Calculations on the (N_O–Al_Hf) defect complex in m-HfO₂ (charge +1, spin 1/2, on the O site with 3 Hf at a mean 2.08 Å, about C1 symmetry, nucleus: O with 3 Hf at 2.06 to 2.11 Å, 2.62 Å from the atom with the most spin) with r2SCAN on HSE06 geometries (remark: this charge is never the stable one) yield a ¹⁷O nuclear quadrupole coupling e²Qq/h of 0.95 MHz and a Voronoi atomic spin population ρ of 0.017 electrons.

With r2SCAN on HSE06 geometries, we obtain for the (Oᵢ–Oᵢ) defect complex in corundum (Al₂O₃) (charge +2, spin 1, about C1 symmetry, nucleus: O with 1 O at 1.38 Å and 2 Al at 1.83 to 1.87 Å, 3.19 Å from the atom with the most spin) a ¹⁷O nuclear quadrupole coupling e²Qq/h of -18.3 MHz and a Voronoi atomic spin population ρ of 0.071 electrons.

Calculations on the (Hᵢ–Hᵢ) defect complex in rutile (TiO₂) (charge +1, spin 1/2, about C1 symmetry, nucleus: O with 3 Ti at 1.89 to 2.04 Å and 1 H at 2.01 Å, 2.04 Å from the atom with the most spin) with r2SCAN on HSE06 geometries (remark: this charge is never the stable one) yield a ¹⁷O nuclear quadrupole coupling e²Qq/h of -1.14 MHz and a Voronoi atomic spin population ρ of 0.010 electrons.

Calculations on the (Hᵢ–C_O) defect complex in baddeleyite (ZrO₂) (charge 0, spin 1/2, on the O site with 3 Zr at a mean 2.09 Å, about C1 symmetry, nucleus: O with 4 Zr at 2.14 to 2.27 Å, 2.63 Å from the atom with the most spin) with r2SCAN on HSE06 geometries (remark: this charge is never the stable one) yield a ¹⁷O nuclear quadrupole coupling e²Qq/h of -0.75 MHz and a Voronoi atomic spin population ρ of 0.026 electrons.

Calculations on V_O in wurtzite ZnO (charge +1, spin 1/2, about C3v symmetry, nucleus: O with 4 Zn at 1.92 to 2.01 Å, 3.25 Å from the atom with the most spin, mean of 9 alike) with r2SCAN on HSE06 geometries (remark: this charge is never the stable one) yield a ¹⁷O nuclear quadrupole coupling e²Qq/h of -0.86 MHz and a Voronoi atomic spin population ρ of 0.025 electrons.

Calculations on Naᵢ in α-quartz SiO₂ in P3₂21 (charge 0, spin 1/2, about C1 symmetry, nucleus: O with 2 Si at 1.60 to 1.71 Å and 1 Na at 2.34 Å, 1.71 Å from the atom with the most spin) with r2SCAN on HSE06 geometries (remark: this charge is never the stable one) yield a ¹⁷O nuclear quadrupole coupling e²Qq/h of -5.12 MHz and a Voronoi atomic spin population ρ of 0.020 electrons.

Calculations on the (V_Zn–Hf_In) defect complex in monoclinic Ga1 In1 O4 Zn1 in P2/m (Ga and Zn ordered in rows, charge 0, spin 1/2, on the In site with 6 O at a mean 2.19 Å, about C1 symmetry, nucleus: O with 1 Ga at 1.89 Å and 1 Zn at 1.99 Å, with the most spin) with r2SCAN on HSE06 geometries (remark: this charge is never the stable one) yield a ¹⁷O nuclear quadrupole coupling e²Qq/h of -12.0 MHz and a Voronoi atomic spin population ρ of 0.769 electrons.

With r2SCAN on HSE06 geometries, we obtain for Fe_Hf in monoclinic Hf1 O4 Zr1 in Pc (polar orthorhombic phase, Hf and Zr in alternate (001) planes, charge +2, spin 2, about C1 symmetry, nucleus: O with 1 Fe at 1.79 Å, 1 Zr at 2.53 Å and 1 Hf at 2.78 Å, 1.79 Å from the atom with the most spin) (remark: a lower, rearranged state exists; the ground state is unsure; the sign means little, as η is near 1) a ¹⁷O nuclear quadrupole coupling e²Qq/h of 6.71 MHz.

With hybrid DFT (HSE06), we obtain for Oᵢ in A-type La₂O₃ (charge +1, spin 1/2, about Ci symmetry, nucleus: O with 1 O at 1.32 Å and 3 La at 2.55 to 2.60 Å, part of the defect and with the most spin, mean of 2 alike) (remark: this charge is never the stable one; the sign means little, as η is near 1) a ¹⁷O nuclear quadrupole coupling e²Qq/h of 14.8 MHz and a quadrupolar asymmetry parameter ηQ of 0.92.

Calculations on the (Hᵢ–V_O) defect complex in alpha-quartz GeO₂ in P3₁21 (charge 0, spin 1/2, about C1 symmetry, nucleus: O with 2 Ge at 1.72 to 1.81 Å, 1.81 Å from the atom with the most spin) with r2SCAN on HSE06 geometries (remark: this charge is never the stable one) yield a ¹⁷O nuclear quadrupole coupling e²Qq/h of -6.69 MHz and a Voronoi atomic spin population ρ of 0.065 electrons.

Calculations on F_O in hafnon (HfSiO₄) (charge 0, spin 1/2, about Cs symmetry, nucleus: O with 1 Si at 1.65 Å and 2 Hf at 2.15 to 2.18 Å, 2.65 Å from the atom with the most spin) with PBEsol on HSE06 geometries (remark: this charge is never the stable one; the sign means little, as η is near 1) yield a ¹⁷O nuclear quadrupole coupling e²Qq/h of -2.45 MHz.

Calculations on Cu_Ti in tetragonal SrTiO₃ in I4/mcm (charge -2, spin 1/2, about C1 symmetry, nucleus: O with 1 Ti at 1.86 Å, 1 Cu at 1.98 Å and 4 Sr at 2.69 to 2.78 Å, 1.98 Å from the atom with the most spin, mean of 2 alike) with r2SCAN on HSE06 geometries (remark: some of the distortion may be the host's own) yield a ¹⁷O nuclear quadrupole coupling e²Qq/h of -2.55 MHz and a Voronoi atomic spin population ρ of 0.078 electrons.

Calculations on Sn_Si in sinoite (Si₂N₂O) (charge -1, spin 1/2, about C1 symmetry, nucleus: O with 1 Si at 1.62 Å and 1 Sn at 2.02 Å, 2.02 Å from the atom with the most spin) with r2SCAN on HSE06 geometries (remark: this charge is never the stable one) yield a ¹⁷O nuclear quadrupole coupling e²Qq/h of 3.58 MHz and a Voronoi atomic spin population ρ of 0.192 electrons.

Calculations on Ca_In in c-In₂O₃ (charge +1, spin 1, on the In site with 6 O at a mean 2.18 Å, about Ci symmetry, nucleus: O with 4 In at 2.14 to 2.32 Å, 2.68 Å from the atom with the most spin, mean of 2 alike) with r2SCAN on HSE06 geometries (remark: a lower, rearranged state exists) yield a ¹⁷O nuclear quadrupole coupling e²Qq/h of -2.08 MHz and a Voronoi atomic spin population ρ of 0.157 electrons.

Calculations on Cr_Ga in beta-Ga₂O₃ in C2/m (charge +2, spin 1/2, on the Ga site with 4 O at a mean 1.84 Å, about Cs symmetry, nucleus: O with 1 Cr at 1.71 Å and 2 Ga at 1.92 to 2.13 Å, 1.71 Å from the atom with the most spin, mean of 2 alike) with DD-PBE0 on HSE06 geometries (remark: the sign means little, as η is near 1) yield a ¹⁷O nuclear quadrupole coupling e²Qq/h of 3.08 MHz.